Within GGA-PBEsol, orthorhombic Fe9PtSn2 [Cmmm] (+3.6% [100] uniaxial strain, lateral dimensions fixed) is found to have a nearest-neighbor distance averaged over all atoms of 2.604 Å, a d_min(Pt–first shell) of 2.621 Å and a maximum first-shell Pt–neighbour separation r_max of 2.724 Å.

Within HSE, a nanosheet of BaSn3O4 (remark: doubtful) is found to have an ionization potential (IP) of 5.90 eV.

Within GGA-PBEsol, monoclinic HfZrO4 [P21/m] is found to have an enthalpy of formation of -3.51 eV per atom.

rhombohedral BaHgF2Cl2 [R-3m] was studied in PET-OMAD-S+D3(BJ) (machine-learned potential), where its volume equals 23.8 Å³ per atom.

Within r²SCAN, cubic Au2PdSn [Fm-3m] is found to have a volume of 18.0 Å³ per atom.

A sheet of WMoS4 (-1% biaxial strain in its plane) was studied in GGA-PBE, where its ionization potential (IP) equals 5.76 eV.

PbSi3Ge4 [P3m1] was studied in PET-OMat-S (machine-learned potential), where its volume equals 24.4 Å³ per atom.

rhombohedral GaNbC2 [R3m] was studied in LDA, where its calculated minimum vertical band gap equals 1.418 eV.

chalcopyrite ZnGeAs2 [I-42d] was studied in PET-OMat-S (machine-learned potential), where its lowest zone-center optical phonon frequency (negative if imaginary) equals 70.38 cm-1.

trigonal B5AlN6 [P31m] was studied in PET-OMat-S (machine-learned potential), where its enthalpy of formation equals -1.14 eV per atom.

Within GGA-PBEsol, orthorhombic CoCuSi2 [Pmc21] is found to have a maximum first-shell Si–neighbour separation r_max of 2.632 Å.

Within GGA-PBE, hexagonal V4InC3 [P63/mmc] is found to have a lattice parameter a of 2.970 Å, a c of 23.44 Å, a volumetric mass density of 6.578 g/cm3 and a nearest-neighbor distance averaged over all atoms of 2.158 Å.

Ga2AlPAs2 [P3m1] was studied in GGA-PBEsol (remark: doubtful), where its ε_∞ (isotropic average) equals 11.39 and its orientationally averaged refractive index in the long-wavelength limit equals 3.375.

A nanosheet of MnPS3 was studied in GGA-PBE (remark: not the ground state), where its ionization potential (IP) equals 5.28 eV.

tetragonal LuTaO4 [P-4m2] (P = 4 GPa) was studied in GGA-PBEsol, where its lattice parameter a equals 3.510 Å, its c equals 5.177 Å, its volumetric mass density equals 10.93 g/cm3, its nearest-neighbor distance averaged over all atoms equals 2.065 Å and its avg. NN distance at the Lu site (4 neighbors) equals 2.119 Å. When LuTaO4 (phase not stated) at ambient pressure is measured, the density is 9.75 g/cm³.

Within WC, InGaS3 [P63/mmc] (remark: doubtful: it includes the strain energy of another functional's geometry) is found to have an enthalpy of formation of -0.63 eV per atom.